When SiH3CH3 adsorbed on Si-terminated PtSi(011) (axes b < a < c) precovered with 3.8 CH2CHCH2 per nm² (1.58 nm² cell) is calculated with rev-vdW-DF2, the C–H bond distance in the adsorbate is 1.10 Å, the C–Si bond distance in the adsorbate is 1.88 Å and the maximum Si–H bond distance in the adsorbate is 1.50 Å.